Calculated properties

Ga-Zn-O in the amorphous phase (Ga:Zn at. ratio 1:5), O atom (neighbours Zn at 1.96 Å (which has 4 O), Zn at 1.99 Å (3 O), Zn at 2.06 Å (4 O), Zn at 2.10 Å (5 O); 2.49 Å from the defect) at an O vacancy (charge 0; the missing O was bonded to 1 Ga and 2 Zn; nearest metals Zn at 1.6 Å, Zn at 1.6 Å, Ga at 1.6 Å, Zn at 3.2 Å and Zn at 3.4 Å) by LAK with a full core hole on r2SCAN geometries (remark: such values missed their lab check; a learned potential made the glass) → defect-induced shift of the same atom's O K-edge onset -0.30 eV, O K-edge XAS spectral centroid relative to that of the same atom in the absence of the defect -0.14 eV
In-Zn-O in the amorphous phase (In:Zn at. ratio 1:2), O atom (neighbours Zn at 1.98 Å (which has 4 O), Zn at 1.99 Å (4 O), Zn at 2.00 Å (4 O), In at 2.08 Å (5 O); 2.38 Å from the defect) at an O vacancy (charge +2; the missing O was bonded to 2 In and 2 Zn; nearest metals In at 2.4 Å, Zn at 2.5 Å, Zn at 2.7 Å, In at 2.8 Å and Zn at 2.9 Å) by r2SCAN with a full core hole (remark: such values missed their lab check; a learned potential made the glass; includes a lasting rearrangement of the glass) → defect-induced shift of the same atom's O K-edge onset -0.31 eV, O K-edge XAS spectral centroid relative to that of the same atom in the absence of the defect 0.04 eV
Ga-Zn-O in the amorphous phase (Ga:Zn at. ratio 5:1), O atom (of a hydroxyl; neighbours Ga at 1.95 Å (which has 4 O), Ga at 1.99 Å (5 O); H at 0.977 Å; 0.98 Å from the defect) at interstitial H (charge +1; as a hydroxyl; nearest metals Ga at 2.5 Å, Ga at 2.5 Å, Zn at 2.6 Å, Zn at 2.9 Å and Ga at 3.1 Å) by r2SCAN with half a core hole (remark: such values missed their lab check; a learned potential made the glass) → defect-induced shift of the same atom's O K-edge onset 1.71 eV, O K-edge XAS spectral centroid relative to that of the same atom in the absence of the defect 1.31 eV
In-Ga-O in the amorphous phase (In:Ga at. ratio 1:5), O atom (of a hydroxyl; neighbours Ga at 1.91 Å (which has 4 O), Ga at 1.95 Å (5 O); H at 0.992 Å; 0.99 Å from the defect) at interstitial H (charge +1; as a hydroxyl; nearest metals Ga at 2.3 Å, Ga at 2.5 Å, Ga at 2.6 Å, Ga at 2.7 Å and Ga at 2.9 Å) by r2SCAN with a full core hole (remark: such values missed their lab check; a learned potential made the glass) → defect-induced shift of the same atom's O K-edge onset 1.62 eV, O K-edge XAS spectral centroid relative to that of the same atom in the absence of the defect 0.75 eV
amorphous In-Ga-Zn-O (In:Ga:Zn = 2:1:3), O atom (neighbours Zn at 1.87 Å (which has 3 O), Zn at 1.98 Å (4 O), Zn at 2.04 Å (4 O), Zn at 2.07 Å (5 O); 2.93 Å from the defect) at an O vacancy (charge +2; the missing O was bonded to 2 Ga and 1 Zn; nearest metals Ga at 1.4 Å, Zn at 2.2 Å, Ga at 2.5 Å, Zn at 2.7 Å and Zn at 2.8 Å) by r2SCAN with half a core hole (remark: such values missed their lab check; a learned potential made the glass; includes a lasting rearrangement of the glass) → defect-induced shift of the same atom's O K-edge onset 0.08 eV, O K-edge XAS spectral centroid relative to that of the same atom in the absence of the defect -0.33 eV
Ga-Zn-O in the amorphous phase (Ga:Zn at. ratio 1:2), O atom (neighbours Ga at 1.88 Å (which has 5 O), Zn at 1.97 Å (4 O), Zn at 1.98 Å (3 O), Zn at 1.98 Å (3 O); 2.61 Å from the defect) at an O vacancy (charge 0; the missing O was bonded to 1 Ga and 2 Zn; nearest metals Ga at 1.5 Å, Zn at 1.5 Å, Zn at 2.1 Å, Ga at 3.2 Å and Zn at 3.4 Å) by r2SCAN with a full core hole (remark: such values missed their lab check; a learned potential made the glass) → defect-induced shift of the same atom's O K-edge onset -0.98 eV, O K-edge XAS spectral centroid relative to that of the same atom in the absence of the defect 0.10 eV
In-Ga-O in the amorphous phase (In:Ga at. ratio 2:1), O atom (neighbours In at 2.03 Å (which has 4 O), In at 2.04 Å (4 O), In at 2.12 Å (6 O); 1.82 Å from the defect) at an O vacancy (charge +2; the missing O was bonded to 3 In and 1 Ga; nearest metals In at 2.3 Å, Ga at 2.4 Å, In at 2.5 Å, In at 3.2 Å and Ga at 3.5 Å) by r2SCAN with a full core hole (remark: such values missed their lab check; a learned potential made the glass) → defect-induced shift of the same atom's O K-edge onset 0.31 eV, O K-edge XAS spectral centroid relative to that of the same atom in the absence of the defect -0.10 eV
amorphous InGaZnO$_{4}$ with a low mass density of 5.24 g cm⁻³, O atom (neighbours Ga at 2.05 Å (which has 5 O), In at 2.16 Å (5 O), In at 2.21 Å (4 O), In at 2.23 Å (5 O); 2.44 Å from the defect) at an O vacancy (charge 0; the missing O was bonded to 2 In and 1 Ga; nearest metals In at 2.4 Å, In at 2.5 Å, Ga at 3.1 Å, Ga at 3.4 Å and In at 3.5 Å) by LAK with a full core hole on r2SCAN geometries (remark: such values missed their lab check; a learned potential made the glass) → defect-induced shift of the same atom's O K-edge onset -0.29 eV, O K-edge XAS spectral centroid relative to that of the same atom in the absence of the defect -0.08 eV